{"formula": "NaSnSb", "sg": "P63mc", "case": "antimony-site silicon, substituted fraction x = 1/8", "xc": "r²SCAN", "computed energy of the lowest unoccupied state relative to the highest occupied state [eV]": 0.000}
{"formula": "CoBr3", "sg": "P63/mcm", "xc": "rev-vdW-DF2", "density [g/cm^3]": 4.911, "average nearest-neighbor distance ⟨d_NN⟩ [angstrom]": 2.394, "cell length a [angstrom]": 6.281, "c-axis lattice parameter [angstrom]": 5.911, "average distance between Br and its 2 nearest neighbours [angstrom]": 2.394}